First-principles data

We ran PBE on ordered Hf0.5Zr0.5Se2 (Pmmn, orthorhombic) and found that its electron effective mass is 0.49 m_e.
We ran r²SCAN on PbBiFeTiO6 (Imm2, orthorhombic) and found that its electron effective mass is 1.53 m_e.
We ran r²SCAN on Ca3BiCl3 (Pm-3m, cubic) and found that its electron effective mass is 0.47 m_e.
We ran PBE on Ga2AlPAs2 (I-4m2, tetragonal) and found that its electron effective mass is 0.09 m_e.
When WSeTe (P6_3mc, hexagonal) (+2% strain along [11-20], no Poisson relaxation) is calculated with PBE+D3(BJ) (remark: doubtful), the electron effective mass is 0.46 m_e.
We ran PBE on tetragonal strontium magnesium tungstate (remark: doubtful) and found that its electron effective mass is 1.25 m_e.
We ran r²SCAN on Na3SbO4 (P-43n) (-1% biaxial strain in the (111) plane) and found that its electron effective mass is 0.43 m_e.
When a two-dimensional crystal of nickel iodide is calculated with revPBE (remark: doubtful), the electron effective mass is 0.98 m_e.
When ordered PbS0.6Te0.4 (R-3m, rhombohedral) (biaxial ε∥ = +0.8%, (0001) plane) is calculated with PBE (remark: doubtful), the electron effective mass is 0.13 m_e.
We ran PBE on a two-dimensional crystal of BiSb5Te9 (uniaxial strain of -1% in the sheet plane, transverse to the shortest primitive vector) and found that its electron effective mass is 0.10 m_e.
We ran r²SCAN on ordered Sn0.5Ge0.5O2 (Cmmm, orthorhombic) (biaxial ε∥ = +3%, (010) plane) and found that its electron effective mass is 0.17 m_e.
When ordered W0.5Mo0.5O3 (P2_1/m, monoclinic) (-3% axial strain in the [001] direction) is calculated with PBE, the electron effective mass is 0.53 m_e.
When ScPb2TaO6 (Pmm2) (+1% uniaxial strain along [001]) is calculated with PBE, the electron effective mass is 0.35 m_e.
We ran r²SCAN on high tridymite (silica) (+2.4% strain along [11-20], no Poisson relaxation) and found that its electron effective mass is 0.59 m_e. In the lab, SiO2 (amorphous) shows an electron mass of 0.5 m_e (film, tunnelling effective mass, thermally grown thin oxide, Fowler-Nordheim tunnelling).
When SnO (Pmn21) (-2% uniaxial strain along [001]) is calculated with PBE+D3(BJ), the electron effective mass is 0.31 m_e.
When ordered ZnS0.5Se0.5 (P3m1, trigonal) (biaxial ε∥ = +1.5%, (0001) plane) is calculated with r²SCAN, the electron effective mass is 0.17 m_e.